With PET-MAD-S 1.6 (machine-learned potential), we obtain for BaCa3SbTe2Cl in Immm (remark: doubtful: the cell and its end members may not have kept one structure) an energy of mixing from Ba4SbTe2Cl and Ca4SbTe2Cl in the I4/mmm structure of 32.23 meV/atom.